Simulation summary

compound & symmetry & system & functional & elastic strain energy [meV/atom] & mean in-plane stress σ$_∥$ (positive = tensile) [GPa] \\
\hline
cubic Li$_2$NiIn & No. 216 & biaxial ε$_∥$ = -2.4%, (111) plane & SevenNet-0 (machine-learned potential) & 4.405 & -1.848 \\
CdHgSTe & P3m1 & -1% biaxial strain in the (0001) plane & Stillinger-Weber (force field) & 1.644 & -0.901 \\